First-principles data

[vdW-DF2] In5NAs4 (I-4), cadmium substituting for indium (next to 4 As), site fraction 1/20: substitutional energy = 0.71 eV
[r2SCAN meta-GGA] KDP-type H6AsNO4: unit cell dimension a = 7.583 Å, c lattice constant = 7.799 Å [experiment: a = 7.679, c = 7.715 Å (tetragonal, paraelectric, 216 K)]
[DFT (PBEsol)] Ti2Fe2CoIrIn2 (P-4m2): average volume per atom = 13.9 Å³ per atom
[MACE-MPA-0 (machine-learned potential)] Y3Ni2CuAl3 (P-62m): frequency of the lowest Γ-point optical mode (negative values denote imaginary frequencies) = 97.55 cm⁻¹